Hg₃SSe₂ (space group P3m1), at 8 GPa by Stillinger-Weber (force field) (remark: without LO-TO splitting) -> top zone-centre optical mode 377 cm⁻¹
CuNiZn2 (space group P4/mmm) by PET-OMat-S (machine-learned potential) -> ΔH_f -0.18 eV atom⁻¹
Bi₂SrO₄ (space group C2/m) by GGA-PBEsol (remark: without LO-TO splitting) -> top zone-centre optical mode 490 cm⁻¹
BiNa₃Sb₂Te₆ (space group C2/m) by r²SCAN -> conduction-band effective mass 0.16 m0